formula & space group & functional & density of electronic states g(E) within roughly 0.4 eV on either side of the Fermi level [states/eV per atom] \\
\hline
Hf6PtSn & Pm-3, cubic & HSEsol & 0.662 \\
YIn7 & Fm-3m, cubic & DFT-PBEsol & 0.475 \\